Calculations on the (11-20) surface of hexagonal ScSe (scandium monoselenide) (space group No. 194) (7.5 Å thick film) with GGA-PBEsol yield a theoretical electronic band gap of 0.00 eV.
With rev-vdW-DF2, we obtain for the (110) surface of ZrIr2Zn (space group Fm-3m) (4.4 Å film) a theoretical electronic band gap of 0.00 eV.
With BEEF-vdW, we obtain for the (10-10) hexagonal Sn2Ga3FeSc3 surface (space group No. 189) (18.0 Å thick film) a theoretical electronic band gap of 0.00 eV.
With GGA-PBEsol, we obtain for a (001) slab of BiSnAu2 (~8 Å slab cut parallel to {10-10} of the hexagonal parent structure, with In occupying the outermost Bi sites) a theoretical electronic band gap of 0.00 eV.
With r2SCAN meta-GGA, we obtain for tetragonal ZnLiRbSe2 (space group No. 119) a theoretical electronic band gap of 2.45 eV.
Calculations on the (100) surface of Sr2AlGeAs (space group P21/m) (14.6 Å film) with GW (G₀W₀@r2SCAN) yield a theoretical electronic band gap of 0.71 eV.
Calculations on the (110) tetragonal Ni2Pt2Co3Fe3 surface (space group No. 99) (3.9 Å thick film) with r2SCAN meta-GGA yield a theoretical electronic band gap of 0.00 eV.
With HSE06 hybrid DFT, we obtain for the (110) surface of SrCd2 (space group Imma) (4.3 Å film) a theoretical electronic band gap of 0.00 eV.